At the r2SCAN molecular dynamics level, the recoil ejection of W from the surface of (110) surface of tungsten, initially bare, with 4.7 oxygen atoms added per square nanometer (outward kick perpendicular to the surface on the W atom (10 W-W plus 2 W-O surface bonds, 1.15 Å below the top atom), 0.85 nm² supercell at 0 K, one trajectory after 12.58 eV recoil) shows a maximum attractive force on the departing W atom of 4.97 eV/Å, a tungsten height increase Δh at peak force of 0.54 Å, an angle between the flight direction and the surface normal as the W comes clear of 39 °, a kinetic energy of the outgoing tungsten atom transverse to the surface normal as it comes free of 0.25 eV, an instantaneous kinetic energy of the substrate atoms as the W breaks clear of 1.02 eV and a max. displacement in the slab as the W gets clear of 0.90 Å.